Q: What does r2SCAN+rVV10 give for the band of the Si-O stretch of O bonded to Hf and Si (mixed with the symmetric Hf-O stretch of O bonded to Hf and Si; the higher in wavenumber of 2 such; one mode per cell) at the reacting site after the step O-H* + O-HfBr3* → (O)2HfBr2* + HBr (earlier: HfBr4 binds at O-H and loses Br as HBr) on OH-terminated amorphous SiO₂ (4.1 OH nm⁻²) (computational cell 1.5 nm² in area) (remark: not checked against measurements; one small patch, and a learned potential made the glass; the product may have lower forms)?
A: The infrared intensity per cell for polarization perpendicular to the surface is 290 km/mol.

Task: estimate the r2SCAN+rVV10 result for the band of the antisymmetric N-C stretch of CH3 bonded to N (mixed with the rock of CH3 bonded to N; the lower in wavenumber of 2 such; one mode per cell) at the reacting site after the step SiMe3* → SiMe2* + Me* (earlier: SiMe3(NMe2) dissociates at its bond to NMe2) on Ir(111) with no preadsorbed species (computational cell 1.0 nm² in area) (remark: not checked against measurements; the product may have lower forms).
Answer: infrared intensity per cell for polarization perpendicular to the surface 0.0 km/mol

Task: estimate the DFT-PBEsol result for the band of the bend of OH bonded to two Zn (mixed with the bend of OH bonded to Ga and In; the lower in wavenumber of 2 such; one mode per cell) at the reacting site after the step O-SiH2(NEt2)* + H2O → O-SiH2(OH)* + HNEt2 (earlier: SiH2(NEt2)2 binds at O-H and loses NEt2 as HNEt2) on amorphous InGaZnO4 with 6.9 OH per nm² (1.2 nm² cell) (remark: not checked against measurements; one small patch, and a learned potential made the glass; the product may have lower forms; rough, from few k-points).
Answer: infrared intensity per cell, sum of the two in-plane polarizations 15 km/mol

Task: estimate the rev-vdW-DF2 result for the band of the wag of GeH2 bonded to two Ge (one mode per cell) at the reacting site after the step Ge2H6(g) → Ge2H5* + H* (at the two atoms of one dimer (bare Si and bare Ge)) on bare Si(001) slab with the (2×1) reconstruction (computational cell 2.4 nm² in area) (remark: not checked against measurements; the product may have lower forms).
Answer: infrared intensity per cell for polarization perpendicular to the surface 5.6 km/mol

Task: estimate the rev-vdW-DF2 result for the band of the bend of OH bonded to two Al (the highest in wavenumber of 4 such; one mode per cell) at the reacting site before the step Ru(chd)(CO)3 → Ru(chd)(CO)2* + CO (chd = 1,3-cyclohexadiene) on hydroxyl-terminated α-Al₂O₃(0001) (15.3 μ-OH/nm²) (computational cell 1.4 nm² in area) (remark: not checked against measurements).
Answer: infrared intensity per cell for polarization perpendicular to the surface 16 km/mol

Q: What does r2SCAN+rVV10 give for the band of the skeletal bend at N bonded to two C and Hf (mixed with the skeletal bend at Hf bonded to Ge and three N; torsion of CH3 bonded to N; one mode per cell) at the reacting site after the step Ge-H* + Hf(NMe2)4 → Ge-Hf(NMe2)3* + HNMe2 on H-passivated Ge(100)-2×1 surface made up of H–Ge–Ge–H dimers (computational cell 1.3 nm² in area) (remark: not checked against measurements; the product may have lower forms)?
A: The infrared intensity per cell for polarization perpendicular to the surface is 3.3 km/mol.

Task: estimate the DFT-PBEsol result for the band of the bend of CH bonded to two C and Mo (mixed with the C-C stretch of CH bonded to two C and Mo; the higher in wavenumber of 2 such; one mode per cell) at the reacting site after the step RuCp2 → Ru(C5H5)* + C5H5* on Mo(110) with no preadsorbed species (computational cell 1.1 nm² in area) (remark: not checked against measurements; the product may have lower forms).
Answer: infrared intensity per cell for polarization perpendicular to the surface 0.0 km/mol

Q: What does r2SCAN+rVV10 give for the band of the bend of OH bonded to two Hf (the 2nd highest in wavenumber of 7 such; one mode per cell) at the reacting site after the step O-HfCl3* + H2O → O-HfCl2(OH)* + HCl (earlier: HfCl4 binds at O-H and loses Cl as HCl) on amorphous HfO2 with 6.7 OH per nm² (1.2 nm² cell) (remark: not checked against measurements; one small patch, and a learned potential made the glass; the product may have lower forms)?
A: The infrared intensity per cell for polarization perpendicular to the surface is 0.0 km/mol.